First-principles data

## TiPt2S2Se4 in Cm, sheet, 2 layers
r2SCAN+D3(BJ) results
remark: doubtful
VBM depth below vacuum: 5.8 eV

## Hf2Te3S3 in Pm, sheet, 1 layer
LDA results
remark: doubtful
E<sub>vac</sub> − E<sub>F</sub>: 4.9 eV

## body-centered cubic K, (001) slab, thickness t = 7.8 Å
AM05 results
E<sub>vac</sub> − E<sub>F</sub>: 2.0 eV
expt.: K (bcc, Im-3m): work function = 2.24 eV

## rutile GeO2 in P42/mnm, (001) surface, 4.4 Å film
PBE+D3 results
remark: doubtful: it includes the strain energy of another functional's geometry
surface formation energy: 2.3 J/m2